Computed values

compound  space group  method  remark  mh* (harmonic average over directions) [m₀]
ordered Sn1.5Ge0.5SiN4  Pm, #6  GLLB-SC  doubtful  1.739
ordered Mg0.5Zn0.5Al2O4  F-43m, #216  GGA-PBE  doubtful  1.058
B6NP5  P31m, #157  GGA-PBE  -  0.385
Cd2Cl6Mg  P-31m, #162  PBE+D3(BJ)  doubtful  1.919